Computed values

[r2SCAN meta-GGA] Al2Ni4Sc3 (#12): Sc 3d PDOS per atom integrated over occupied states = 1.9, centroid of the occupied Sc 3d PDOS (E_F = 0) = -2.11 eV, Ni 3d PDOS per atom integrated over occupied states = 8.9, centroid of the occupied Ni 3d PDOS (E_F = 0) = -2.11 eV, Al 3p PDOS per atom integrated over occupied states = 2.7, centroid of the occupied Al 3p PDOS (E_F = 0) = -2.94 eV
[r²SCAN shifted to the HSE06 gap] CuAlGe2S6 (C2/c): computed absorption onset relative to the band gap = 0.19 eV, threshold energy for direct absorption of 10 per micrometer = 2.78 eV, linear absorption coefficient (direct transitions, 589 nm) = 0.00 per μm, theoretical maximum power conversion efficiency of a 0.5 μm thick solar cell from direct absorption = 9.9 %
[r2SCAN meta-GGA] Pd2Sc3Si4 (#12): volume = 16.8 Å3/atom
[r²SCAN+rVV10] UKI6 (#12): in-plane electron effective mass = 7.2 m_e, electron DOS effective mass = 9.1 m_e, effective density of states at the conduction band edge at room temperature = 6.9e+20 per cm³, ΔE to next CB (same spin) = 0.00 eV, m_h = 1.3 m_e, hole mass m_h along the layers = 2.1 m_e